At the r2SCAN + T-matrix and Boltzmann transport level, Sb on the Ga site (Sb(Ga)) in indium gallium zinc oxide (ZnInGaO4) (R3m, rhombohedral) (modeled as ordered, uncharged defects at 1E20/cm³) (remark: this method missed its lab check; the real, disordered material conducts heat much less well; rough, as an atom is too loosely held to be harmonic) shows an avg. phonon-defect scattering rate (ΔIFC only, f = 0.5 THz) of 0.55 ns⁻¹, an avg. phonon-defect scattering rate (ΔIFC only, f = 1 THz) of 220 ns⁻¹ and an avg. phonon-defect scattering rate (ΔIFC only, f = 1.5 THz) of 32 ns⁻¹. According to r2SCAN + T-matrix and Boltzmann transport, Ni on the Ga site (Ni(Ga)) in β-gallia (q = +1 defects on Ga(oct) sites at 1E20/cm³, excl. free-carrier scattering) (remark: this method missed its lab check on dopants that give free carriers; the defect's scattering is probably a little low; the change in the bonds probably reaches beyond the atoms calculated) has an avg. phonon-defect scattering rate (ΔIFC only, f = 1.5 THz) of 0.66 ns⁻¹, an avg. phonon-defect scattering rate (ΔIFC only, f = 2 THz) of 2.4 ns⁻¹, an avg. phonon-defect scattering rate (ΔIFC only, f = 3 THz) of 9.5 ns⁻¹, an avg. phonon-defect scattering rate (ΔIFC only, f = 4 THz) of 33 ns⁻¹ and an avg. phonon-defect scattering rate (ΔIFC only, f = 6 THz) of 57 ns⁻¹.